Computed values

According to HSE06@PBE, the (10-10) surface plane of PbSi$_5$C$_6$ in P31m, No. 157 (4.8-Å-thick slab) has a conduction band minimum below the vacuum level of 5.03 eV.